First-principles data

formula  symmetry  case  theory  lattice constant a [angstrom]  unit-cell parameter b [angstrom]  unit-cell edge length c [angstrom]  ρ [g/cc]  average nearest-neighbor distance ⟨d_NN⟩ [angstrom]  shortest center-to-vertex distance in the Si coordination polyhedron [angstrom]
CoPtPd2Si4  Pm  -2% uniaxial strain along [010]  DFT-PBEsol  5.449  3.364  6.007  8.735  2.354  2.304